First-principles data

Calculations on trigonal Sc2O2S [P-3m1] with SevenNet-0 (machine-learned potential) (remark: without LO-TO splitting) yield a highest zone-center phonon of 484 cm-1.